Computed values

Compound; Space group; Case; Method; Remark; Result
Fe3Al; P4/mmm; Ru substituting for Fe (next to 2 Al and 12 Fe), 1 in 24; r2SCAN meta-GGA; -; energy of substitution 0.34 eV
In8N3As5; I-4m2; Se substituting for As (site 1 of 2), 1 in 10; HSE06 hybrid DFT; -; energy of substitution -0.93 eV
BaO8Cl2; Fddd; N substituting for O (2-fold site), 1 in 32; DSH; doubtful; calculated maximum gap around the Fermi energy 5.713 eV
Sr₂Zn₂P₃; P1̄; As atom occupying a P lattice site (4-fold site), 1 of 12 replaced; r2SCAN meta-GGA; -; energy of substitution 0.06 eV
iron thiochromite (FeCr₂S₄); C2/m; -; DFT (PBEsol); -; D(E) averaged from about 0.2 eV below to about 0.2 eV above E_F 0.655 states/eV per atom
Pt₂Au; I4/mmm; (110) surface plane, 7.9 Å thick film; BEEF-vdW; -; work function 5.73 eV
Si₂C₃; Cm; -; r2SCAN meta-GGA; -; mean separation ⟨d⟩ between silicon and its 3 closest neighbors 1.880 angstrom
InAlPSb; P2221; As substituting for Sb, 1 in 8; HSE06 hybrid DFT; -; "calculated maximum gap around the Fermi energy 0.991 eV; calculated E_LUMO − E_HOMO 0.991 eV"
SrGa₂Te₄; Cccm; La atom occupying a Sr lattice site, La doping level: 16.7%; r2SCAN meta-GGA; -; "a-axis length 6.780 angstrom; unit cell dimension b 11.72 angstrom; unit cell dimension c 11.78 angstrom; mean dopant-site bond length (CN = 8) 3.413 angstrom; ΔV_atom/V_atom -1.027 %"
Hf2Ni2GaBi; Fdd2; Se substituting for Bi, 1 in 4; HSE06 hybrid DFT; -; "calculated maximum gap around the Fermi energy 0.439 eV; calculated E_LUMO − E_HOMO 0.000 eV"
RuFeIrSi; F4̄3m; (110) surface plane, 4.2 Å thick film; r2SCAN+rVV10; -; "D(E) averaged from about 0.2 eV below to about 0.2 eV above E_F 0.701 states/eV per atom; spin polarization P close to the Fermi level 4.95 %; maximum local spin moment 3.398 μB"
BaZn₂Bi₂; P3̄m1; -; HSE06 hybrid DFT; -; calculated energy band gap 0.00 eV